Computed values

r2SCAN+rVV10 gives Pd5Se2 (C2/c, monoclinic) a modulus of rigidity of 28 GPa and an elastic modulus (E) of 78 GPa. r²SCAN gives Mg3Al2N4 (C2/c, monoclinic) a modulus of rigidity of 89 GPa and an elastic modulus (E) of 221 GPa. r²SCAN gives vysotskite (palladium sulfide) a modulus of rigidity of 36 GPa and an elastic modulus (E) of 98 GPa. r2SCAN+rVV10 predicts that Cu2HgSnS4 (I-42m) has a modulus of rigidity of 23 GPa and an elastic modulus (E) of 64 GPa. r²SCAN gives pyrite copper disulfide a modulus of rigidity of 37 GPa and an elastic modulus (E) of 98 GPa. r²SCAN predicts that YRu2Ge2 (I4/mmm, tetragonal) has a modulus of rigidity of 67 GPa and an elastic modulus (E) of 175 GPa. r2SCAN+rVV10 gives Hf3Fe2Si3 (Cmcm, orthorhombic) a modulus of rigidity of 103 GPa and an elastic modulus (E) of 255 GPa. r²SCAN predicts that PdCu5Ga2 (Pbam, orthorhombic) has a modulus of rigidity of 45 GPa and an elastic modulus (E) of 123 GPa. r2SCAN+rVV10 gives CuCd2AlSe4 (I-4, tetragonal) a modulus of rigidity of 21 GPa and an elastic modulus (E) of 56 GPa. r²SCAN gives rhodplumsite (Rh3Pb2S2) a modulus of rigidity of 45 GPa and an elastic modulus (E) of 117 GPa. r²SCAN predicts that Co3Be5 (Cmmm, orthorhombic) has a modulus of rigidity of 123 GPa and an elastic modulus (E) of 304 GPa. r²SCAN predicts that NaCaTa2O6 (Cmmm, orthorhombic) has a modulus of rigidity of 105 GPa and an elastic modulus (E) of 262 GPa. r2SCAN+rVV10 gives ScTi3N4 (Pm-3m, cubic) a modulus of rigidity of 198 GPa and an elastic modulus (E) of 480 GPa. r²SCAN gives TiGaSi (Cmcm) a modulus of rigidity of 90 GPa and an elastic modulus (E) of 219 GPa. r²SCAN gives Cs2ZnOs(CN)6 (Fm-3m) a modulus of rigidity of 10 GPa and an elastic modulus (E) of 29 GPa. r²SCAN gives Sc5SnS4 (C2/m, monoclinic) a modulus of rigidity of 51 GPa and an elastic modulus (E) of 129 GPa. r²SCAN predicts that PtZnGa (Pnma, orthorhombic) has a modulus of rigidity of 49 GPa and an elastic modulus (E) of 131 GPa. r²SCAN gives 3C-BaOsO3 a modulus of rigidity of 100 GPa and an elastic modulus (E) of 256 GPa. r2SCAN+rVV10 predicts that silver cyanate (P21/m, monoclinic) has a modulus of rigidity of 8 GPa and an elastic modulus (E) of 21 GPa. r2SCAN+rVV10 predicts that ScGa(BO3)2 (R-3, rhombohedral) has a modulus of rigidity of 102 GPa and an elastic modulus (E) of 261 GPa. r2SCAN+rVV10 predicts that In2Ga4O9 (P-1, triclinic) has a modulus of rigidity of 66 GPa and an elastic modulus (E) of 174 GPa. r²SCAN gives Zr5Al2C3 (R-3m) a modulus of rigidity of 107 GPa and an elastic modulus (E) of 256 GPa. r2SCAN+rVV10 predicts that Pt4Cu3 (R3, rhombohedral) has a modulus of rigidity of 67 GPa and an elastic modulus (E) of 183 GPa. r²SCAN predicts that CdZn2Te3 (Cc) has a modulus of rigidity of 21 GPa and an elastic modulus (E) of 54 GPa.